Calculated properties

At the rSCAN level, a neutral Ga interstitial in Ga4AlP4As [I-4m2] (50-atom cell) shows a computed maximum bandgap in the neighbourhood of the Fermi energy of 1.295 eV and a computed highest occupied to lowest unoccupied eigenvalue gap of 0.000 eV. At the HSE06+D3 level, an ultrathin sheet of rhombohedral NbS<sub>2</sub>H [R3m, no. 160] (1 layer thick) shows a computed VBM–CBM gap of 3.27 eV. According to rev-vdW-DF2, cubic Cr<sub>2</sub>WTa (110) [Fm-3m, no. 225] (t<sub>film</sub> = 4.3 Å) has a D(E) averaged from about 0.2 eV below to about 0.2 eV above E<sub>F</sub> of 1.330 states/eV per atom. According to EAM (force field), rhombohedral Al<sub>3</sub>Cu<sub>3</sub>Ni [R3m, no. 160] (remark: doubtful: it relaxed to a cell whose proportions differ from the given one's by over 8%) has a lowest q = 0 optical phonon frequency ν<sub>opt</sub> (minus sign if imaginary) of 39.55 cm^-1. According to r2SCAN+SOC, neutral aluminum on the vanadium site (Al<sub>V</sub>) in tetragonal AlRh<sub>6</sub>V [P4/mmm, no. 123] (supercell of 32 atoms) has a D(E) averaged from about 0.4 eV below to about 0.4 eV above E<sub>F</sub> of 0.804 states/eV per atom. According to DFT (PBEsol), the (100) surface of monoclinic Bi<sub>2</sub>Se<sub>3</sub> (bismuth triselenide) [P2<sub>1</sub>/m, no. 11] (t<sub>film</sub> = 7.2 Å) has a γ<sub>surf</sub> of 0.13 J m⁻². At the rev-vdW-DF2 level, tetragonal MoNb<sub>5</sub>Ti<sub>2</sub> [I4/mmm, no. 139] shows a D(E) averaged from about 0.4 eV below to about 0.4 eV above E<sub>F</sub> of 1.467 states/eV per atom. According to MACE-MPA-0 (machine-learned potential), orthorhombic InAu<sub>3</sub>Pd [Cmcm, no. 63] has a compression modulus of 115 GPa. According to r2SCAN meta-GGA, a lead-on-phosphorus substitution (Pb<sub>P</sub>) (3-fold site) in orthorhombic MgP<sub>2</sub> [Cmce, no. 64] (1 of 48 replaced) has a substitution energy of 2.18 eV. At the r2SCAN meta-GGA level, an aluminum-on-zinc substitution (Al<sub>Zn</sub>) (site 4 of 5) in orthorhombic Zn<sub>7</sub>PtSr<sub>2</sub> [C222, no. 21] (1 of 21 replaced) (remark: doubtful) shows a substitution energy of -0.02 eV. At the DFT-LDA level, an arsenic-on-selenium substitution (As<sub>Se</sub>) (site 2 of 2) in triclinic W<sub>4</sub>TaS<sub>8</sub>Se<sub>2</sub> [P1, no. 1] (1 of 4 replaced) (remark: doubtful: the average over energy may be far from the value at the Fermi level itself, and can even change the other way) shows a D(E) averaged from about 0.4 eV below to about 0.4 eV above E<sub>F</sub> of 0.323 states/eV per atom. At the HSE06 hybrid DFT level, the (100) surface of Ni3Fe [P4/nmm] (4.9 Å film) shows a D(E) averaged from about 0.2 eV below to about 0.2 eV above E<sub>F</sub> of 0.321 states/eV per atom, a spin polarization around the Fermi energy of -26.59 % and a largest on-site spin moment of 3.201 μB.